First-principles data

compound; system; theory; remark; ¹⁷O NMR quadrupolar coupling parameter C_Q [MHz]
amorphous InGaZnO4 of low density (5.24 g/cm³); "O atom (bonded to 2 In and 1 Ga; to 1 In, 1 Ga and 1 Zn without the defect; 3.23 Å from the defect) at an O vacancy holding one H (charge +1; as H on metal; the missing O was bonded to 2 In and 2 Zn; nearest metals In at 2.2 Å, Zn at 2.3 Å, Zn at 3.2 Å, In at 3.3 Å and Ga at 3.5 Å)"; LAK on r2SCAN geometries; "such values missed their lab check; a learned potential made the glass; includes a lasting rearrangement of the glass"; 4.06